Computed values

B3LYP-D4/C-PCM with 12 explicit outer waters run on [Ga(NH3)3(OH)(H2O)2]²⁺ in aqueous solution, singlet octahedral complex finished: average Ga–NH3 bond length = 2.065 angstrom, average Ga–OH bond length = 1.949 angstrom, mean Ga–O(water) bond distance = 2.106 angstrom, number of hydrogen bonds donated to outer-sphere water molecules = 9, number of H-bonds accepted from outer-shell waters = 3